{"formula": "(101) surface of α-cristobalite SiO2 with 4.9 Q³ silanols/nm²", "case": "band of the symmetric C-H stretch of CH3 bonded to C (4 modes per cell) at the reacting site after the step O-SiMe3* + [AlMe2(OiPr)]2 → O-Al2Me3(OiPr)2* + SiMe4 (earlier: SiMe3(NMe2) binds at O-H and loses NMe2 as HNMe2), 1.6 nm² supercell", "xc": "r2SCAN+rVV10", "remark": "not checked against measurements; the product may have lower forms", "infrared intensity (per cell, field normal to the surface) [km/mol]": 17}
{"formula": "H-terminated Si(100)-(2×1) (one H per dimer atom)", "case": "band of the antisymmetric Si-C stretch of CH3 bonded to Si (mixed with the rock of CH3 bonded to Si; 2 modes per cell) at the reacting site after the step Si-H* + SiMe3(NMe2) → Si-SiMe3* + HNMe2, 1.2 nm² supercell", "xc": "DFT (PBEsol)", "remark": "not checked against measurements; the product may have lower forms; rough, from few k-points", "infrared intensity (per cell, summed over both in-plane directions) [km/mol]": 13}
{"formula": "β-Si3N4(0001) with NH2 and NH coverages of 6.0 and 6.0 nm⁻²", "case": "band of the scissor of NH2 bonded to Hf and Si (mixed with the scissor of NH2 bonded to Hf; 3 modes per cell) at the reacting site before the step N-HfCl(NH2)2* + NH3 → N-Hf(NH2)3* + HCl (earlier: HfCl4 binds at N-H and loses Cl as HCl, then NH3 replaces the grafted group's Cl with NH2, releasing HCl (twice)), 1.5 nm² supercell", "xc": "DFT (PBEsol)", "remark": "not checked against measurements", "infrared intensity (per cell, field normal to the surface) [km/mol]": 27}
{"formula": "amorphous InGaZnO4 with 6.9 OH per nm²", "case": "band of the Ga-O stretch of O bonded to Ga and Si (one mode per cell) at the reacting site after the step O-SiH3* + H2O → O-SiH2(OH)* + H2 (earlier: SiH3(NiPr2) binds at O-H and loses NiPr2 as HNiPr2), 1.2 nm² cell", "xc": "rev-vdW-DF2", "remark": "not checked against measurements; one small patch, and a learned potential made the glass; the product may have lower forms", "infrared intensity (per cell, field normal to the surface) [km/mol]": 4.3}
{"formula": "Ru(0001), with a quarter layer of O in hcp hollows (2×2)", "case": "band of the antisymmetric C-H stretch of CH3 bonded to In (4 modes per cell) at the reacting site after the step InMe3 → InMe2* + Me*, 1.0 nm² cell", "xc": "DFT (PBEsol)", "remark": "not checked against measurements; another conformer than in r2SCAN+rVV10; the product may have lower forms", "infrared intensity (per cell, field normal to the surface) [km/mol]": 0.6}